amorphous In2O3 with an O vacancy (EF at CBM, ½O2 as reference state, 180-atom structure no. 2) was studied in HISS (remark: a learned potential made the glass; not checked against measurements), where its min. E_f over sites (charge state +2) equals 2.12 eV and its min. E_f over sites (charge state 0) equals 2.70 eV.
V_O in amorphous In-Ga-Zn-O (In:Ga:Zn = 1:4:1 at. ratio) (EF at CBM, ½O2 as reference state, 174-atom structure no. 1) was studied in DD-PBE0 (remark: a learned potential made the glass; not checked against measurements; corrected for the glass's own relaxation), where its min. E_f over sites (charge state 0) equals 2.80 eV.
H interstitial in amorphous In-Ga-Zn-O (In:Ga:Zn = 1:3:6) (EF at CBM, ½H2 as reference state, 154-atom structure no. 7) was studied in HISS (remark: a learned potential made the glass; not checked against measurements; includes a lasting rearrangement of the glass), where its minimum formation energy across sites in the -1 charge state (O–H configuration with two electrons trapped nearby) equals -0.29 eV.
Within HISS, interstitial H in amorphous In-Ga-Zn oxide (In:Ga:Zn = 3:1:1) (168-atom sample no. 4, Fermi level at the conduction band minimum, against ½H2) (remark: a learned potential made the glass; not checked against measurements; includes a lasting rearrangement of the glass) is found to have a minimum formation energy across sites in the -1 charge state (O–H configuration with two electrons trapped nearby) of 0.70 eV.
Within r2SCAN, V_O in amorphous In-Ga-Zn-O (In:Ga:Zn = 3:1:2 at. ratio) (EF at CBM, ½O2 as reference state, 168-atom structure no. 2) (remark: a learned potential made the glass; not checked against measurements) is found to have a min. E_f over sites (charge state +2) of 1.33 eV and a min. E_f over sites (charge state 0) of 2.51 eV.
Within r2SCAN, H interstitial in low-density amorphous InGaZnO4 (5.24 g/cm³) (EF at CBM, ½H2 as reference state, 168-atom structure no. 4) (remark: a learned potential made the glass; not checked against measurements) is found to have a min. E_f over sites (charge state +1) of -1.16 eV, a formation energy E_f at the most favorable site for charge -1, with the -1 state restricted to the hydride of 0.63 eV and a minimum formation energy across sites in the -1 charge state (O–H configuration with two electrons trapped nearby) of -0.21 eV.
O vacancy in amorphous In–Ga–O with a cation ratio In:Ga of 2:1 (EF at CBM, ½O2 as reference state, 180-atom structure no. 5) was studied in HSE06 (remark: a learned potential made the glass; not checked against measurements), where its min. E_f over sites (charge state 0) equals 2.12 eV.
H interstitial in an amorphous Ga-Zn mixed oxide (Ga:Zn = 1:2 by moles of metal) (EF at CBM, ½H2 as reference state, 156-atom structure no. 5) was studied in DD-PBE0 (remark: a learned potential made the glass; not checked against measurements), where its min. E_f over sites (charge state +1) equals -0.06 eV and its formation energy E_f at the most favorable site for charge -1, with the -1 state restricted to the hydride equals -0.76 eV.
Within r2SCAN, H interstitial in amorphous In-Ga-Zn-O (In:Ga:Zn = 2:1:2) (EF at CBM, ½H2 as reference state, 161-atom structure no. 5) (remark: a learned potential made the glass; not checked against measurements; the trap may ionise in a larger cell; includes a lasting rearrangement of the glass) is found to have a minimum formation energy across sites in the -1 charge state (O–H configuration with two electrons trapped nearby) of 0.68 eV.
an O vacancy in amorphous In-Zn oxide (In:Zn = 1:3) (153-atom sample no. 4, Fermi level at the conduction band minimum, against ½O2) was studied in HSE06 (remark: a learned potential made the glass; not checked against measurements), where its min. E_f over sites (charge state +2) equals 2.14 eV and its min. E_f over sites (charge state 0) equals 2.56 eV.
H interstitial in an amorphous In-Zn mixed oxide (In:Zn = 1:2 by moles of metal) (sample average, EF set to the CBM, μ = ½E(H2)) was studied in HSE06 (relaxed in HSE06) (remark: a learned potential made the glass; not checked against measurements), where its min. E_f over sites (charge state +1) equals -1.26 eV and its formation energy E_f at the most favorable site for charge -1, with the -1 state restricted to the hydride equals 0.85 eV.
H interstitial in an amorphous Ga-Zn mixed oxide (Ga:Zn = 5:1 by moles of metal) (EF at CBM, ½H2 as reference state, 174-atom structure no. 4) was studied in HSE06 (remark: a learned potential made the glass; not checked against measurements), where its min. E_f over sites (charge state +1) equals -0.46 eV and its formation energy E_f at the most favorable site for charge -1, with the -1 state restricted to the hydride equals 0.25 eV.